At the rev-vdW-DF2 level, substitutional W at a top-layer Al site of the Al-terminated γ-TiAl(110) surface (reference cell for Miller indices: 4 atoms) shows a height of W above the clean surface's top atoms of -0.08 Å, a displacement of W from the lattice site of 0.08 Å, a distance from W to the nearest Ti of 2.60 Å, a distance from W to the nearest Al of 2.67 Å, a Bader charge of W of -1.43 e and a largest displacement of a host atom of 0.17 Å.